Calculated properties

Q: What does r2SCAN+SOC give for conduction electrons in ordered Ga0.2Al0.8Sb in Imm2?
A: The highest power factor over relaxation time (300 K) is 17 ×10¹⁰ W/(m K² s), the highest power factor over relaxation time (600 K) is 53 ×10¹⁰ W/(m K² s) and the highest power factor over relaxation time (900 K) is 90 ×10¹⁰ W/(m K² s).